Calculated properties

Crystal & Symmetry & Method & Energy relative to the R-3m phase [meV atom⁻¹] \\
\hline
bismuth selenide (Bi2Se3) & #15 & PBE+D3(BJ) & 87.10 \\
ordered Si0.5Sn0.5 & #216 & vdW-DF-cx & -72.78 \\